DFT results

With r²SCAN+rVV10, we obtain for PtI2Cl2 [Cmmm, #65] a band gap pressure coefficient of -121 meV/GPa, a calculated hydrostatic deformation potential of the gap (dE_g/dlnV) of 3.04 eV, a calculated direct band gap deformation potential ∂E_g,dir/∂ln V of 3.93 eV and an inverse volume compressibility of 25.2 GPa. Calculations on Ba2OsH6 [Fm-3m, #225] with r2SCAN yield a band gap pressure coefficient of 17.1 meV/GPa, a calculated hydrostatic deformation potential of the gap (dE_g/dlnV) of -0.79 eV, a calculated direct band gap deformation potential ∂E_g,dir/∂ln V of -1.59 eV and an inverse volume compressibility of 46.1 GPa. With r2SCAN, we obtain for NbNiGa [F-43m, #216] a band gap pressure coefficient of -2.5 meV/GPa, a calculated hydrostatic deformation potential of the gap (dE_g/dlnV) of 0.42 eV, a calculated direct band gap deformation potential ∂E_g,dir/∂ln V of 0.42 eV and an inverse volume compressibility of 171 GPa. With r2SCAN, we obtain for MgP6N12H4 [Cmce, #64] a band gap pressure coefficient of 17.5 meV/GPa, a calculated hydrostatic deformation potential of the gap (dE_g/dlnV) of -1.93 eV, a calculated direct band gap deformation potential ∂E_g,dir/∂ln V of -3.62 eV and an inverse volume compressibility of 110 GPa. Calculations on C22H22CoN8O6S2 [P-1, #2] with r²SCAN+rVV10 yield a band gap pressure coefficient of -17.2 meV/GPa, a calculated hydrostatic deformation potential of the gap (dE_g/dlnV) of 0.20 eV, a calculated direct band gap deformation potential ∂E_g,dir/∂ln V of 0.20 eV, a volume scaling exponent of the magnetic moment of -0.02 and an inverse volume compressibility of 11.6 GPa. Calculations on calcium tantalum oxynitride (CaTaO2N) [I4/mcm, #140] with r2SCAN yield a band gap pressure coefficient of 2.4 meV/GPa, a calculated hydrostatic deformation potential of the gap (dE_g/dlnV) of -0.47 eV, a calculated direct band gap deformation potential ∂E_g,dir/∂ln V of -0.87 eV and an inverse volume compressibility of 197 GPa. With r2SCAN, we obtain for Ba2Ca(PO4)2 [C2/m, #12] a band gap pressure coefficient of 40.4 meV/GPa, a calculated hydrostatic deformation potential of the gap (dE_g/dlnV) of -2.36 eV, a calculated direct band gap deformation potential ∂E_g,dir/∂ln V of -2.12 eV and an inverse volume compressibility of 58.5 GPa. Calculations on skippenite (Bi2TeSe2) [R-3m, #166] with r²SCAN+rVV10 yield a band gap pressure coefficient of -97.9 meV/GPa, a calculated hydrostatic deformation potential of the gap (dE_g/dlnV) of 2.99 eV, a calculated direct band gap deformation potential ∂E_g,dir/∂ln V of 2.99 eV and an inverse volume compressibility of 30.5 GPa. With r2SCAN, we obtain for ErMo2SbO9 [C2/c] (remark: 4f levels left out) a band gap pressure coefficient of -36.6 meV/GPa, a calculated hydrostatic deformation potential of the gap (dE_g/dlnV) of 1.98 eV, a calculated direct band gap deformation potential ∂E_g,dir/∂ln V of 2.07 eV and an inverse volume compressibility of 54.0 GPa. With r²SCAN+U, we obtain for La2CuFeO6 [R-3] a band gap pressure coefficient of 1.6 meV/GPa, a calculated hydrostatic deformation potential of the gap (dE_g/dlnV) of -0.29 eV, a calculated direct band gap deformation potential ∂E_g,dir/∂ln V of -0.98 eV, a volume scaling exponent of the magnetic moment of 0.20 and an inverse volume compressibility of 177 GPa. With r²SCAN+rVV10, we obtain for terbium monobromide (TbBr) [R-3m, #166] (remark: 4f levels left out; 4f moments left out) a band gap pressure coefficient of -4.8 meV/GPa, a calculated hydrostatic deformation potential of the gap (dE_g/dlnV) of 0.13 eV, a calculated direct band gap deformation potential ∂E_g,dir/∂ln V of -0.47 eV, a volume scaling exponent of the magnetic moment of -0.01 and an inverse volume compressibility of 27.1 GPa. With r²SCAN+rVV10, we obtain for ordered EuI1.5Br0.5 [P3m1, #156] a band gap pressure coefficient of -180 meV/GPa, a calculated hydrostatic deformation potential of the gap (dE_g/dlnV) of 2.43 eV, a calculated direct band gap deformation potential ∂E_g,dir/∂ln V of 2.39 eV, a volume scaling exponent of the magnetic moment of 0.00 and an inverse volume compressibility of 13.5 GPa.